First-principles data

When a (110) film of WIr3Co2 (about 8 Å thick (on the ordered crystal's own axes), with Ni for the outermost Co) is calculated with PBEsol+DMFT, the largest lasting moment of a d shell in the paramagnet is 0.497 μB, the largest instantaneous moment of a d shell is 1.544 μB and the mass enhancement of the quasiparticles is 1.418.
When a neutral vacancy on the palladium sublattice (V(Pd)) (site 1 of 5) in Y₃TaPd₁₂ (No. 123) (32-atom simulation cell, with respect to the elemental phases) is calculated with r2SCAN, the formation energy is 1.75 eV.